crystal; space group; case; functional; remark; result
CsCo2Se2; I4/mmm; Te substituting for Se, 1 in 10; PBEsol; -; "electronic density of states near the Fermi level (within about 0.4 eV) 0.855 states/eV per atom; spin polarisation of the electronic states near the Fermi level 22.36 %; net magnetic moment of the simulation cell (spin only) 8.665 μB; max. atomic spin moment m_s 0.793 μB"
YScGa; P4/nmm; neutral Ga-on-Sc antisite, 24-atom cell; GAM; -; electronic density of states near the Fermi level (within about 0.4 eV) 1.237 states/eV per atom
plutonium disilicide; P6/mmm; -; PBEsol; not the ground state; "electronic density of states near the Fermi level (within about 0.4 eV) 1.985 states/eV per atom; spin polarisation of the electronic states near the Fermi level 69.59 %; max. atomic spin moment m_s 4.772 μB"
Nb2WSiGe; Pmc2_1; -; HSE06; -; "electronic density of states near the Fermi level (within about 0.4 eV) 0.452 states/eV per atom; energy relative to the composition-weighted average of Nb2WSi2 and Nb2WGe2 in their P4/mbm forms 0.187 meV per atom"
RuSn2; I4/mcm; -; BLYP; -; electronic density of states near the Fermi level (within about 0.4 eV) 0.812 states/eV per atom
Mg6FeO8; Fm-3m; -; PBEsol; -; "electronic density of states near the Fermi level (within about 0.4 eV) 0.268 states/eV per atom; spin polarisation of the electronic states near the Fermi level -99.82 %; max. atomic spin moment m_s 1.702 μB"
CaMgTl2Al; F222; -; LDA; -; electronic density of states near the Fermi level (within about 0.4 eV) 0.318 states/eV per atom
Ti3Cu2O; P4132; -; HSE06; -; electronic density of states near the Fermi level (within about 0.4 eV) 0.699 states/eV per atom
Sr2Au6Zn3; R-3c; neutral Zn vacancy, 44-atom simulation cell; HSE06; -; electronic density of states near the Fermi level (within about 0.4 eV) 0.303 states/eV per atom
LaPd; Pnma; Ag substituting for Pd, 1 in 16; PBEsol; -; electronic density of states near the Fermi level (within about 0.4 eV) 0.765 states/eV per atom
Sc3PdNi2; P4/mmm; -; PBEsol; -; electronic density of states near the Fermi level (within about 0.4 eV) 0.679 states/eV per atom
Pd3AgAu4In4; P3m1; -; PBEsol; -; electronic density of states near the Fermi level (within about 0.4 eV) 0.333 states/eV per atom
TiFePt2; P4/mmm; -; r2SCAN-L; doubtful; "electronic density of states near the Fermi level (within about 0.4 eV) 0.520 states/eV per atom; spin polarisation of the electronic states near the Fermi level -72.58 %; max. atomic spin moment m_s 2.508 μB"
barium iridate; C2/c; K atom occupying a Ba lattice site (10-fold site), 1 out of 6; HSE06; -; electronic density of states near the Fermi level (within about 0.4 eV) 0.421 states/eV per atom
TaV3Pt8Ni4; I222; -; r2SCAN+rVV10; -; "electronic density of states near the Fermi level (within about 0.4 eV) 0.796 states/eV per atom; spin polarisation of the electronic states near the Fermi level 43.98 %; max. atomic spin moment m_s 1.192 μB"
Np2Ni2In; P4/mbm; Ga atom occupying an In lattice site, 1 out of 6; HSE06; not the ground state; "electronic density of states near the Fermi level (within about 0.4 eV) 0.526 states/eV per atom; spin polarisation of the electronic states near the Fermi level 12.95 %; net magnetic moment of the simulation cell (spin only) 47.7 μB; max. atomic spin moment m_s 3.553 μB"
Ti4CoPt3Si4; Pm; Ni substituting for Pt (site 2 of 3), 1 in 6; HSE06; -; electronic density of states near the Fermi level (within about 0.4 eV) 0.343 states/eV per atom
PtTe; R-3m; Sn atom occupying a Pt lattice site, 1 out of 14; HSE06+D3(BJ); -; electronic density of states near the Fermi level (within about 0.4 eV) 0.361 states/eV per atom
TaNi3; Pm-3n; -; LDA; -; electronic density of states near the Fermi level (within about 0.4 eV) 0.856 states/eV per atom
Sr2LaCoMnO7; I4mm; F atom occupying an O lattice site (next to 1 Co and 1 Mn), 1 out of 28; PBEsol; -; "electronic density of states near the Fermi level (within about 0.4 eV) 0.312 states/eV per atom; spin polarisation of the electronic states near the Fermi level -34.55 %; max. atomic spin moment m_s 2.669 μB"
Zr5Cu2Al; C2/m; Ga substituting for Al, 1 in 4; PBEsol; doubtful: it relaxed to a cell whose proportions differ from the given one's by over 8%; electronic density of states near the Fermi level (within about 0.4 eV) 0.843 states/eV per atom
Hf2MnB2; P4/mbm; Cu atom occupying a Mn lattice site, 1 out of 6; PBEsol; -; electronic density of states near the Fermi level (within about 0.4 eV) 0.461 states/eV per atom
Y5S7; C2/m; neutral S vacancy (site 4 of 4), 36-atom simulation cell; r2SCAN+rVV10; -; electronic density of states near the Fermi level (within about 0.4 eV) 0.202 states/eV per atom
NbTe5; Cmcm; Sb atom occupying a Nb lattice site, 1 out of 6; r2SCAN+D3(BJ); -; electronic density of states near the Fermi level (within about 0.4 eV) 0.384 states/eV per atom